Calculated properties

monoclinic Li2Sr3Mg2Al2N6 [Cm] was studied in r2SCAN, where its magnetization M equals 0.00 Bohr magnetons per atom.